DFT results

## triclinic Cs₂CdGeS₃O [P1]
DFT-LDA results
remark: doubtful: it includes the strain energy of another functional's geometry
ΔH_f: -1.15 eV atom⁻¹

## hexagonal Nb₄AuAlC₂ [P6̄m2]
r²SCAN results
ΔH_f: -0.57 eV atom⁻¹

## Cs3H2F [Immm]
r²SCAN results
ΔH_f: -1.12 eV atom⁻¹

## orthorhombic Co₂RhAg₂Al₅ [Amm2]
MACE-MPA-0 (machine-learned potential) results
remark: doubtful: it relaxed to a cell whose proportions differ from the given one's by over 8%
ΔH_f: -0.44 eV atom⁻¹

## monoclinic SrRuSi₂ [P2₁/m]
HSE results
remark: doubtful: it includes the strain energy of another functional's geometry
ΔH_f: -0.62 eV atom⁻¹

## monoclinic MnPt₂Cu₆ [C2/m]
GGA-PBEsol results
remark: not the ground state
ΔH_f: -0.11 eV atom⁻¹

## Pd2AuAg2In2 [C2/m]
GGA-PBEsol results
ΔH_f: -0.25 eV atom⁻¹

## GaAl4PAs4 [Imm2]
PET-MAD-S 1.6 (machine-learned potential) results
ΔH_f: -0.60 eV atom⁻¹

## monoclinic Sn₃ReSe₈ [Cm]
rev-vdW-DF2 results
ΔH_f: -0.14 eV atom⁻¹

## trigonal NbVInC [P3̄m1]
r2SCAN+SOC results
ΔH_f: -0.49 eV atom⁻¹

## rhombohedral HfZr₃Ir₂Ga₆ [R3m]
GGA-PBEsol results
ΔH_f: -0.66 eV atom⁻¹

## BaSr2Fe3O9 [P-3m1]
r²SCAN results
ΔH_f: -2.25 eV atom⁻¹

## orthorhombic MgYCo₂Cu₂ [Imm2]
GGA-PBEsol results
ΔH_f: -0.16 eV atom⁻¹

## monoclinic Li₂MgZrSe₄ [P2/m]
TM results
ΔH_f: -1.35 eV atom⁻¹

## orthorhombic TiV₅ [Cmmm]
HSE results
remark: doubtful: it includes the strain energy of another functional's geometry
ΔH_f: 0.06 eV atom⁻¹

## cubic ZrNbRu₂ [Fm3̄m]
PET-OMAD-S (machine-learned potential) results
ΔH_f: -0.40 eV atom⁻¹

## orthorhombic TaW₃Se₈ [Pmm2]
rev-vdW-DF2 results
ΔH_f: -0.61 eV atom⁻¹

## rhombohedral SrNiCu₂Ga₄ [R3̄m]
SevenNet-0 (machine-learned potential) results
ΔH_f: -0.32 eV atom⁻¹

## monoclinic CsThS₂F [P2₁/m]
SCAN results
remark: doubtful: it includes the strain energy of another functional's geometry
ΔH_f: -2.63 eV atom⁻¹

## 4H-BaRuO₃
GGA-PBEsol results
ΔH_f: -1.91 eV atom⁻¹

## tetragonal Sr₂CaAu₂ [P4/mbm]
HSE results
remark: doubtful: it includes the strain energy of another functional's geometry
ΔH_f: -0.60 eV atom⁻¹

## Cu8Li3Zn3 [C2/m]
SG4 results
remark: doubtful: it includes the strain energy of another functional's geometry
ΔH_f: -0.07 eV atom⁻¹

## Mg2Zn3S3O2 [P1]
MACE-MPA-0+D3(BJ) (machine-learned potential) results
ΔH_f: -1.47 eV atom⁻¹

## FeTa2O6 [C2/m]
GGA-PBEsol results
ΔH_f: -2.40 eV atom⁻¹

## rhombohedral ZrTiSnS₆ [R3]
HSE06+D3(BJ) results
remark: doubtful: it includes the strain energy of another functional's geometry
ΔH_f: -1.25 eV atom⁻¹

## monoclinic TaNb₃Pt₄Si₄ [Pm]
PET-OMat-S (machine-learned potential) results
ΔH_f: -0.81 eV atom⁻¹

## monoclinic Au₂Ag₇Ga₂ [C2/m]
BEEF-vdW results
remark: doubtful: it includes the strain energy of another functional's geometry
ΔH_f: 0.01 eV atom⁻¹

## Pb4SnS3Se2 [Cm]
r²SCAN results
ΔH_f: -0.63 eV atom⁻¹

## In2BiSe2S2 [Imma]
SevenNet-0 (machine-learned potential) results
ΔH_f: -0.44 eV atom⁻¹

## Heusler MnRu₂Sn
HSE results
remark: not the ground state; doubtful: it includes the strain energy of another functional's geometry
ΔH_f: -0.25 eV atom⁻¹

## rhombohedral Pt₂PdNi₄ [R3m]
r2SCAN+rVV10 results
remark: doubtful: it includes the strain energy of another functional's geometry
ΔH_f: 0.02 eV atom⁻¹

## monoclinic KGeF₂Cl [P2₁/m]
DFT-LDA results
remark: doubtful: it includes the strain energy of another functional's geometry
ΔH_f: -2.22 eV atom⁻¹